Computed values

V lattice-matched in-plane to an Mo(110) substrate was studied in r²SCAN+rVV10, where its smaller principal misfit strain relative to its own bcc (110) plane (tensile positive) equals 5.6 % and its algebraically larger principal epitaxial strain, with the film's own bcc (110) as the unstrained reference (tensile positive) equals 5.7 %.

Within r²SCAN+rVV10, pseudomorphic W on monolayer WS2 is found to have a smaller principal misfit strain relative to its own bcc (110) plane (tensile positive) of 0.3 %, an algebraically larger principal epitaxial strain, with the film's own bcc (110) as the unstrained reference (tensile positive) of 22.8 % and a biaxial strain ε vs. fcc (111) at equal volume per atom (tensile > 0) of 12.5 %.